Simulation summary

We ran HSE06 + SOC on Zn$_{x}$Cd$_{1-x}$Se (x = 0.4375)/Cd$_{0.6875}$Mg$_{0.3125}$S$_{0.875}$Se$_{0.125}$ on a (001) InP substrate and found that its conduction band offset ΔE$_{c}$ (positive if lower in Zn$_{0.4375}$Cd$_{0.5625}$Se) is 0.190 eV, its valence band offset ΔE$_{v}$ (positive if lower in Cd$_{0.6875}$Mg$_{0.3125}$S$_{0.875}$Se$_{0.125}$) is 0.641 eV, its calculated energy gap of Zn$_{0.4375}$Cd$_{0.5625}$Se is 1.68 eV and its calculated energy gap of Cd$_{0.6875}$Mg$_{0.3125}$S$_{0.875}$Se$_{0.125}$ is 2.52 eV.
When the LiF(100) (Fm$\bar{3}$m)/CsHgF$_{3}$(100) (Pm$\bar{3}$m) interface is calculated with r²SCAN+rVV10, the ideal work of separation (W$_{sep}$) is 0.405 J m-2, the shortest film–substrate distance is 2.07 Å and the dipole potential step across the interface is 0.287 eV.